DFT results

According to r2SCAN with HSE06 band edges, As_i in cubic Na8GeAs4 [Fd-3m] has an unpaired-spin count for q = +1 of 0.00 and an unpaired-spin count for q = 0 of 1.
According to r2SCAN meta-GGA, a (0001)-oriented hexagonal ZrPtGa surface [P-62c] (outermost layer Zr3Pt, subsurface Pt) has a work function φ of 3.61 eV.